Compound; Space group; Functional; Average volume per atom [A^3/atom]
Sr3Rh4Ga2; C2/m, #12; r2SCAN; 22.2
MgZr4Se8; C2/m, #12; r2SCAN; 24.7
NiCu2Al6; Immm, #71; r2SCAN; 15.5
C8H7NO2S; P21/c, #14; r2SCAN+rVV10; 10.5
C3H7NS; P212121, #19; r2SCAN+rVV10; 9.6
ordered Zr3In0.5Ga1.5; Cmcm, #63; r2SCAN; 20.8
RbGdTe2; R-3m, #166; r2SCAN+rVV10; 37.4
Cr2PaTiO8; I-4m2, #119; r2SCAN+U; 12.0
Sc2MgFe; P4/mmm, #123; r2SCAN; 20.1
C14H19NO; P21, #4; r2SCAN+rVV10; 8.3
Mn2O3F; Amm2; r2SCAN+U; 10.0
Ti5Si3N; P63/mcm, #193; r2SCAN; 13.6
Ba2PtF6; Cmce, #64; r2SCAN; 18.4
Mg8AuZn2; Immm; r2SCAN; 19.5
MgAuZn; I4mm, #107; r2SCAN; 16.5
WRh4Ir2; C2/m, #12; r2SCAN; 14.1